Simulation summary

Ga₂O₃ in the amorphous state, Ga atom (bonded to 4 O; to 5 O without the defect; 2.49 Å from the defect) at an O vacancy (charge +2; the missing O was bonded to 4 Ga; nearest metals Ga at 2.0 Å, Ga at 2.1 Å, Ga at 2.5 Å, Ga at 2.7 Å and Ga at 3.1 Å) | HSE06 on r2SCAN geometries (remark: such values missed their lab check; a learned potential made the glass) | nuclear quadrupole coupling constant C_Q of ⁷¹Ga 14.5 MHz
gaseous WO3, name: tungsten trioxide | r2SCAN-D4//ωB97X-D3(BJ) | EA (adiabatic) 3.39 eV
GaAs, Ga–Be defect pair (Ga_As–Be_Ga), charge -1, C3v symmetry, local vibrational mode: the highest of 2, 2-fold degenerate | r²SCAN | mode kinetic energy fraction on the defect Be 0.93 | KE(As)/KE(mode) for As at 2.21 Å from defect Be (maximum over 3 such atoms) 0.02 | fraction of the mode's kinetic energy on an As atom 2.21 Å from the defect's Be (2nd largest fraction among 3 such atoms) 0.02 | mode kinetic energy fraction on As at 2.21 Å from the defect Be atom (3rd highest value among 3 such neighbors) 0.02
cubic Al₄Sb₃As [P4̄3m, No. 215], interstitial Ag (Agᵢ), chemically ordered alloy | HSE | minimum Ag–Al interatomic distance in charge state +1 2.78 Å
PtSSe/GaS van der Waals bilayer in AbbA BaC stacking, upper PtSSe layer with S facing GaS, Se facing vacuum and Pt in between, site order bottom to top, uppercase = anion, coherently strained layers | r2SCAN+rVV10 (remark: not checked against measurements) | interlayer spacing d (between the facing atomic planes) 3.107 Å | Δφ (electrostatic potential in vacuum, above minus below) 622.4 mV | rigid-layer shear mode frequency 15.3 cm⁻¹ | rigid-layer LBM frequency 29.7 cm⁻¹ | Δn_e transferred from the lower to the upper layer 3.33 ×10¹² cm⁻²
Ir(111), with a quarter layer of O in fcc hollows (2×2), band of the antisymmetric Ir-O stretch of O bonded to two Ir and Ru (one mode per cell) at the reacting site after the step RuCp2 → Ru(C5H5)* + C5H5*, 1.0 nm² cell | GGA-PBEsol (remark: the product may have lower forms) | mean bond distance of the stretching bonds 2.097 Å
freestanding (100)-oriented HfO₂ thin film 6 cation layers thick, cut from the ferroelectric orthorhombic Pca2_1 phase, magnesium substituted for hafnium in the second cation layer, 1 Mg and 1 oxygen vacancy per 51 Å² (1×2) cell, bare surfaces, polar axis along c | r2SCAN on r2SCAN+rVV10 geometries (remark: not checked against measurements) | solution energy of Mg taking up rock-salt MgO and giving off monoclinic HfO₂ 0.946 eV per Mg | doping-induced shift of the dopant-side vacuum level relative to the far-side vacuum level 0.22 eV
the gas-phase protolysis Hf(OH)3F + H2O → Hf(OH)4 + HF | PBE0-D3(BJ)//ωB97X-D3(BJ) (remark: the same calculation in ωB97M-V missed its lab check on activation energies; the saddle lies below the separated products) | enthalpy barrier at 298 K with respect to the free reactants on the singlet potential energy surface 9.7 kJ mol⁻¹
hydrogenated amorphous silicon-carbon alloy (a-SiC:H) with 42 at.% H (model composition Si₄₀C₄₄H₆₀), reaction Si-Si + H2S → Si-SH + H-Si of one molecule with one Si-Si bond, at one 2.31 Å bond picked as typical, with the attacked Si bonded to 1 H, 2 C and 1 Si, and the leaving Si to 2 C and 2 Si at angles of 103°, 113° and 114° to the bond, in the product | r2SCAN+rVV10 (remark: the glass is a bond-switching model) | d(Si_attacked–Si_leaving) 3.48 Å | d(Si–S) between the attacked atom and the S from the molecule 2.11 Å | S–H distance (S from the molecule, H the transferred atom) 3.00 Å | distance d(Si–H) between the leaving and transferred atoms 1.46 Å
gaseous Rh(NH2)2, name: diamidorhodium | CCSD(T)//ωB97X-D3(BJ) (remark: not checked against measurements; this method's vertical and adiabatic electronic energies are in an impossible order, so at least one is poor) | vertical electron affinity EA_v 1.27 eV
a-HfO₂/a-Al₂O₃ stack, O vacancy (charge 0; 4.2 Å into the amorphous Al2O3 from the interface; nearest its centre are Al at 1.5 Å, Al at 1.7 Å and Al at 1.9 Å) in a stack | PBEsol on HSE06 geometries (remark: atoms' shifts narrowly missed their lab check; one small model of the interface) | initial-state contribution to the defect-induced O 1s binding-energy shift of an atom 2.7 Å from the defect's center -0.12 eV | initial-state O 1s core-electron binding energy shift (ΔCEBE) induced by the defect on one atom lying 2.8 Å from its centre, the lower in value of 2 classes at that radius -0.20 eV | defect-induced O 1s core-level binding energy shift (initial-state approximation, single atom at 2.8 Å from the defect centre, higher-valued of 2 groups there) 0.19 eV | initial-state contribution to the defect-induced O 1s binding-energy shift of an atom 2.9 Å from the defect's center -0.14 eV | initial-state O 1s core-electron binding energy shift (ΔCEBE) induced by the defect on one atom lying 3.1 Å from its centre, the lower in value of 2 classes at that radius -0.14 eV | defect-induced O 1s core-level binding energy shift (initial-state approximation, single atom at 3.1 Å from the defect centre, higher-valued of 2 groups there) 0.04 eV
trigonal Ta₂N [P3̄m1, No. 164], isolated 0.7 nm thick (011̄1) slab, 9 atomic layers, Ta termination top and bottom, bulk-truncated d_12(Ta–N) = 0.18 Å | r²SCAN | relaxed interlayer distance between layers 1 and 2 from the top (negative because their order is reversed) -0.121 Å | relaxed d_2,3 (top layer = 1) 0.346 Å | relaxed d_3,4 (top layer = 1) 1.993 Å